crystal & space group & method & heat of formation [eV/atom] \\
\hline
Ba5Bi2O9Cl2 & R-3m & DFT (r2SCAN) & -2.27 \\